First-principles data

With DFT-PBE, we obtain for AgBa2LiAs2 (space group P-6m2, #187) a m*e along the lightest axis of 0.047 m_0, a m*e along the heaviest axis of 0.184 m_0, an electron effective mass for density of states calculations of 0.064 m_0, a CB to CB+1 separation ΔE at the CBM k-point of 0.56 eV, a hole effective mass in the lightest direction of 0.196 m_0 and a hole effective mass in the heaviest direction of 1.126 m_0.
Calculations on AuK3SO4 (space group P-43m, #215) with r²SCAN+rVV10 yield a m*e along the lightest axis of 0.80 m_0, a m*e along the heaviest axis of 0.80 m_0, an electron effective mass for density of states calculations of 2.18 m_0, a CB to CB+1 separation ΔE at the CBM k-point of 0.00 eV, a minimum CB to CB+1 separation ΔE_min around the CBM of 0.00 eV and a magnitude of the exchange splitting of the conduction band edge of 0.00 eV.
With r²SCAN+rVV10, we obtain for UHg2O4 (space group P2/m, #10) a m*e along the lightest axis of 0.90 m_0, a m*e along the heaviest axis of 25.67 m_0, an electron effective mass for density of states calculations of 2.83 m_0, a CB to CB+1 separation ΔE at the CBM k-point of 0.16 eV, a minimum CB to CB+1 separation ΔE_min around the CBM of 0.07 eV and a hole effective mass in the lightest direction of 0.97 m_0.
With DFT-r2SCAN, we obtain for B2 caesium hydride a m*e along the lightest axis of 0.55 m_0, a m*e along the heaviest axis of 0.55 m_0, an electron effective mass for density of states calculations of 1.25 m_0, a CB to CB+1 separation ΔE at the CBM k-point of 0.00 eV, a minimum CB to CB+1 separation ΔE_min around the CBM of 0.00 eV and a hole effective mass in the lightest direction of 0.58 m_0.
Calculations on ZnRa2N2 (space group I4/mmm, #139) with r²SCAN+rVV10 yield a m*e along the lightest axis of 0.42 m_0, a m*e along the heaviest axis of 1.24 m_0, an electron effective mass for density of states calculations of 1.79 m_0, a CB to CB+1 separation ΔE at the CBM k-point of 0.79 eV, a minimum CB to CB+1 separation ΔE_min around the CBM of 0.67 eV and a magnitude of the exchange splitting of the conduction band edge of 0.00 eV.
With r²SCAN+D4, we obtain for CuYTe2 (space group P21/m, #11) a m*e along the lightest axis of 0.35 m_0, a m*e along the heaviest axis of 1.06 m_0, an electron effective mass for density of states calculations of 1.08 m_0, a CB to CB+1 separation ΔE at the CBM k-point of 0.00 eV, a minimum CB to CB+1 separation ΔE_min around the CBM of 0.00 eV and a hole effective mass in the lightest direction of 0.21 m_0.
Calculations on BiICl2 (space group Pnma, #62) with r²SCAN+D3 yield a m*e along the lightest axis of 0.27 m_0, a m*e along the heaviest axis of 3.79 m_0, an electron effective mass for density of states calculations of 2.08 m_0, a CB to CB+1 separation ΔE at the CBM k-point of 0.02 eV, a minimum CB to CB+1 separation ΔE_min around the CBM of 0.00 eV and a hole effective mass in the lightest direction of 1.40 m_0.
With DFT-r2SCAN, we obtain for Pd2SBr2 (space group I41/amd, #141) a m*e along the lightest axis of 0.711 m_0, a m*e along the heaviest axis of 1.592 m_0, an electron effective mass for density of states calculations of 3.097 m_0, a CB to CB+1 separation ΔE at the CBM k-point of 0.90 eV, a hole effective mass in the lightest direction of 0.639 m_0 and a hole effective mass in the heaviest direction of 2.152 m_0.